We ran DFT (r2SCAN) on Y3Sc2Ge3 [No. 193] and found that its volume is 23 Å³/atom. When MnVW4Se12 [No. 174] is calculated with hybrid DFT (HSE06), the computed band gap is 0.6 eV. When the (101) facet of MnAg5In2 [No. 25] is calculated with DFT (r2SCAN), the surface energy is 0.9 J/m2. We ran r²SCAN+rVV10 on the (001) facet of Cs4Na3CaSbTe3 [No. 11] and found that its semilocal electron affinity is 0.44 eV and its semilocal ionisation energy is 2.26 eV.